Calculated properties

| compound | symmetry | system | functional | result | measured |
|---|---|---|---|---|---|
| Cd7S3Se2Te2 | Imm2 | - | Stillinger-Weber (force field) | min. optical phonon freq. at Γ (imag. as negative) 43.75 cm-1 | - |
| aluminium nitride (AlN) | F-43m | +2% biaxial strain in (111), no Poisson relaxation | PBE | min. optical phonon freq. at Γ (imag. as negative) 593.0 cm-1; relative permittivity ε_r (electronic contribution, averaged over directions) 4.725; isotropically averaged refractive index n(λ → ∞) 2.174; linear birefringence (e-ray index minus o-ray index) -0.017 | unstrained AlN (P63mc): refractive index 2.11 (at 1550 nm, 300 K); unstrained AlN (zinc blende, F-43m): electronic permittivity 4.2 |
| BiCo2Ti | Fm-3m | cell parameters taken from TiCo2Sn | LDA | min. optical phonon freq. at Γ (imag. as negative) -58.40 cm-1 | - |
| ScInN2 | R-3m | -3.6% biaxial strain in the (0001) plane | PET-OMat-S (machine-learned potential) | min. optical phonon freq. at Γ (imag. as negative) 138.4 cm-1 | - |
| Cs2CuPBr6 | P4/mmm | - | SevenNet-l3i5 (machine-learned potential) | min. optical phonon freq. at Γ (imag. as negative) -238.4 cm-1 | - |
| GeSb2SeTe3 | R3m | - | PET-MAD-S 1.6 (machine-learned potential) | min. optical phonon freq. at Γ (imag. as negative) -48.79 cm-1 | - |
| ordered Sn0.5Ge0.5O2 | Cmmm | uniaxially strained by +3% along [001] | rigid-ion Morse (force field) | min. optical phonon freq. at Γ (imag. as negative) 115.2 cm-1 | - |
| TiO2 | Fd-3m | - | PBEsol | min. optical phonon freq. at Γ (imag. as negative) 39.21 cm-1; relative permittivity ε_r (electronic contribution, averaged over directions) 3.208; isotropically averaged refractive index n(λ → ∞) 1.791; linear birefringence (e-ray index minus o-ray index) 0.000 | TiO2 (phase not stated): refractive index 2.71; TiO2 (rutile, P42/mnm): electronic permittivity 7, size of the birefringence 0.287 (at 589 nm) |
| ordered Hf0.25Zr0.5Ti0.25S2 | I-42m | - | PBEsol | min. optical phonon freq. at Γ (imag. as negative) -35.96 cm-1 | - |
| AlGaInP3 | Cm | - | PET-OMAD-S+D3(BJ) (machine-learned potential) | min. optical phonon freq. at Γ (imag. as negative) 71.26 cm-1 | - |
| ordered Zn0.5Hg0.5Se0.25Te0.75 | Pm | - | SevenNet-0 (machine-learned potential) | min. optical phonon freq. at Γ (imag. as negative) 19.09 cm-1 | - |
| rock salt barium monoselenide | - | (001) biaxial strain, ε = +2.4% | r2SCAN | min. optical phonon freq. at Γ (imag. as negative) 87.29 cm-1 | - |
| carborundum (SiC) | Amm2 | (001) biaxial strain, ε = +2% | Tersoff (force field) | min. optical phonon freq. at Γ (imag. as negative) 275.6 cm-1 | - |
| Tl3AsS3 | R3m | +4.5% shear strain between [0001] and [11-20] | PBEsol | min. optical phonon freq. at Γ (imag. as negative) 24.48 cm-1 | - |
| Co2Fe2MnNi7 | P-4m2 | - | MACE-MPA-0 (machine-learned potential) | min. optical phonon freq. at Γ (imag. as negative) 110.1 cm-1 | - |
| ordered Si0.25Ge0.75 | P-4m2 | (001) biaxial strain, ε = +3.6% | GFN1-xTB (tight binding) | min. optical phonon freq. at Γ (imag. as negative) 74.14 cm-1 | - |
| Te8WZr | P422 | - | PBEsol | min. optical phonon freq. at Γ (imag. as negative) 57.12 cm-1 | - |
| Ti2HfCN2 | P3m1 | - | SevenNet-l3i5 (machine-learned potential) | min. optical phonon freq. at Γ (imag. as negative) 129.2 cm-1 | - |
| Co7Fe3 | P3m1 | - | PET-OMat-S (machine-learned potential) | min. optical phonon freq. at Γ (imag. as negative) 42.90 cm-1 | - |
| ordered Mg0.5Hg0.5S | R3m | +3% biaxial strain in (0001), no Poisson relaxation | r2SCAN | min. optical phonon freq. at Γ (imag. as negative) 47.85 cm-1 | - |
| GaO7PPb3 | P63mc | - | MACE-MPA-0 (machine-learned potential) | min. optical phonon freq. at Γ (imag. as negative) -165.2 cm-1 | - |
| Al10CuMo | R-3 | - | PET-OMat-S (machine-learned potential) | min. optical phonon freq. at Γ (imag. as negative) 54.43 cm-1 | - |
| AlGaNP | R3m | - | r2SCAN | min. optical phonon freq. at Γ (imag. as negative) 99.98 cm-1 | - |
| rutile hafnium(IV) oxide | - | - | PET-OMat-S (machine-learned potential) | min. optical phonon freq. at Γ (imag. as negative) 93.77 cm-1 | - |
| Fe3In2 | R-3m | - | PET-OMat-S (machine-learned potential) | min. optical phonon freq. at Γ (imag. as negative) 73.74 cm-1 | - |
| willemite-II trisilicon tetranitride | I-43d | +2% strain along the [111] axis, no transverse cell relaxation | PBEsol | min. optical phonon freq. at Γ (imag. as negative) 272.1 cm-1 | - |
| Hg2MgS2Se | P3m1 | - | PET-OMAD-S (machine-learned potential) | min. optical phonon freq. at Γ (imag. as negative) 20.44 cm-1 | - |
| ordered Sn0.25Si0.75 | P3m1 | - | GFN1-xTB (tight binding) | min. optical phonon freq. at Γ (imag. as negative) 55.76 cm-1 | - |
| Hf2TiMoO8 | P2 | - | CHGNet 0.3.0 (machine-learned potential) | min. optical phonon freq. at Γ (imag. as negative) 68.27 cm-1 | - |
| O2SnSr | P4mm | - | r2SCAN+rVV10 | min. optical phonon freq. at Γ (imag. as negative) 148.8 cm-1 | - |
| tetrachlorotitanium (TiCl4) | P2/c | - | PBE+D3(BJ) | min. optical phonon freq. at Γ (imag. as negative) 46.33 cm-1; relative permittivity ε_r (electronic contribution, averaged over directions) 3.981; isotropically averaged refractive index n(λ → ∞) 1.995 | - |
| WC-type niobium(III) nitride | P-6m2 | uniaxially strained by +0.5% along [0001] | LDA | min. optical phonon freq. at Γ (imag. as negative) 531.1 cm-1 | - |